At the rev-vdW-DF2 level, a single P-for-Ti substitution 1.8 Å under the terminating Si plane of C54 TiSi2(111) (lattice parameters a < b < c, P moves off the lattice site on relaxation) (remark: the clean surface is partly reconstructed; metastable, as the impurity lies lower away from the site) shows a height of P above the clean surface's top atoms of -0.33 Å, a displacement of P from the lattice site of 1.76 Å, a distance from P to the nearest Si of 2.21 Å, a distance from P to the nearest Ti of 2.46 Å, a Bader charge of P of -0.98 e and a largest displacement of a host atom of 0.91 Å.